According to r²SCAN, Ta6Co16Si7 (Fm-3m, #225) has a theoretical energy gap of 0.0 eV.
At the HSE06 level, Li3RhH4 (Cmcm) shows a theoretical energy gap of 1.0 eV.
At the HSE06 level, MgBe2H6 (C2/c, #15) shows a theoretical energy gap of 5.9 eV.
According to an optimally tuned hybrid with spin-orbit coupling, CdAsP (I212121) has a theoretical energy gap of 1.2 eV.
At the HSE06 level, KLi2YI6 (R3) shows a theoretical energy gap of 4.3 eV.
At the r2SCAN+rVV10 level, AgZn2GaSe4 (I-42m, #121) shows a theoretical energy gap of 1.3 eV.
At the DD-r2SCANH with spin-orbit coupling level, Ag4Sb2O5 (Pnna, #52) shows a theoretical energy gap of 3.2 eV.
At the r²SCAN level, Co2Sn (Cmcm) shows a theoretical energy gap of 0.0 eV.
At the HSE06 with spin-orbit coupling level, CaHgSn (P63mc) shows a theoretical energy gap of 0.0 eV.
According to r²SCAN, MnTi3Se6 (R-3) has a theoretical energy gap of 0.0 eV.
According to an optimally tuned hybrid with spin-orbit coupling, Ba8Bi4O17 (Cm) has a theoretical energy gap of 2.2 eV.
According to HSE06, InV2O6 (C2/m, #12) has a theoretical energy gap of 2.5 eV.
According to HSE06, Pr4Mg5Ge6 (Cmc21, #36) (remark: 4f levels left out) has a theoretical energy gap of 0.0 eV.
At the HSE06 level, BaSrDyBiO6 (F-43m, #216) (remark: 4f levels left out) shows a theoretical energy gap of 3.9 eV.
According to HSE06, SrBPO5 (P3121, #152) has a theoretical energy gap of 7.4 eV.
At the HSE06 level, orthorhombic GeS shows a theoretical energy gap of 1.7 eV. Measurements on GeS (Pnma) find a band gap of 1.65 eV.